First-principles data

Within r2SCAN+rVV10 with HSE06 band edges, Pm-3m HoMg(111) on R-3c Al2O3(0001) (remark: this method failed a lab check: a barrier's change between two metals on one substrate; 4f levels left out) is found to have a Schottky barrier to the conduction band of 2.66 eV and a Schottky barrier to the valence band of 5.53 eV.
Within r2SCAN with HSE06 band edges, a TiAl2/CdS(0001) Schottky contact (remark: this method failed its lab check) is found to have a Schottky barrier to the conduction band of -0.42 eV and a Schottky barrier to the valence band of 2.58 eV.
Within r2SCAN with HSE06 band edges, a VP/GaAs(001) Schottky contact (remark: this method failed its lab check) is found to have a Schottky barrier to the conduction band of 0.62 eV and a Schottky barrier to the valence band of 0.61 eV.
Fd-3m ZrW2(100) on Pnma Sb2S3(100) was studied in r2SCAN+rVV10 with HSE06 band edges (remark: this method failed a lab check: a barrier's change between two metals on one substrate), where its Schottky barrier to the conduction band equals 0.79 eV and its Schottky barrier to the valence band equals 1.00 eV.
a VB/F-terminated diamond(001) Schottky contact was studied in r2SCAN with HSE06 band edges (remark: this method failed its lab check), where its Schottky barrier to the conduction band equals 1.56 eV and its Schottky barrier to the valence band equals 3.73 eV.
Within r2SCAN with HSE06 band edges, a Sc/InAs(001) Schottky contact (remark: this method failed a lab check: a barrier's change between two contacts on one III–V crystal; this method failed a lab check: a barrier's change between two nitrides or other such compounds on Si or Ge) is found to have a Schottky barrier to the conduction band of -0.68 eV and a Schottky barrier to the valence band of 0.93 eV.
Within r2SCAN+rVV10 with HSE06 band edges, Co(0001) in contact with BaO-terminated BaSnO3(001) (remark: the interface didn't stay intact) is found to have a Schottky barrier to the conduction band of -0.77 eV.
pyrite-type PdAs2(100) on top of orthorhombic BaZnOS(010) was studied in r2SCAN+rVV10 with HSE06 band edges (remark: this method failed a lab check: a barrier's change between two metals on one substrate), where its Schottky barrier to the conduction band equals 1.23 eV and its Schottky barrier to the valence band equals 2.15 eV.